Calculated properties

r²SCAN+rVV10 run on magnesium orthovanadate (Mg3V2O8) (space group Cmce, No. 64) finished: shear modulus = 72 GPa, Young's modulus = 180 GPa
r2SCAN meta-GGA run on Ge3NSc5 (space group P6_3/mcm, No. 193) finished: volume = 17.6 Å³/atom
G0W0@r²SCAN (with r²SCAN's spin-orbit coupling added) run on CdAl4Sb4S (space group R3m) finished: theoretical least direct gap by G0W0 with spin-orbit coupling = 1.36 eV, theoretical excess of the least direct gap over the band gap by G0W0 with spin-orbit coupling = 0.00 eV
r2SCAN meta-GGA run on Te2O5 (space group P21), (001) surface finished: surface energy = 0.54 J/m2